| compound | space group | case | theory | lowest optical-branch frequency at the BZ center (negative for an imaginary mode) [cm-1] |
|---|---|---|---|---|
| Ge7Si | P-43m | under biaxial strain of -1% in the (110) plane | r²SCAN | 80.47 |
| Cd3S5TeZn3 | P3m1 | - | Stillinger-Weber (force field) | 39.62 |